formula, case, method, remark, result
clean p(2×2)-reconstructed Si(100) surface with asymmetric dimers, "band of the N-C stretch of CH2 bonded to C and N (mixed with the N-C stretch of CH3 bonded to N; the higher in wavenumber of 2 such; 2 modes per cell) at the reacting site after the step Hf(NEtMe)4 → Hf(NEtMe)3* + NEtMe*, 1.2 nm² cell", r2SCAN+rVV10, the product may have lower forms, average length of the bonds undergoing the stretching vibration 1.454 angstrom; longitudinal interatomic force constant (Cartesian IFC) of the bond 18.9 eV/Å²; weight of the assigned motion in the band 28 %
amorphous SiO₂ surface carrying 4.1 × 10¹⁴ OH/cm², "band of the O-H stretch of hydrogen-bonded OH bonded to Si (the 3rd highest in wavenumber of 3 such; one mode per cell) at the reacting site after the step O-H* + Hf(NEtMe)4 → O-Hf(NEtMe)3* + HNEtMe, 1.5 nm² cell", rev-vdW-DF2, "one small patch, and a learned potential made the glass; the product may have lower forms", average length of the bonds undergoing the stretching vibration 1.055 angstrom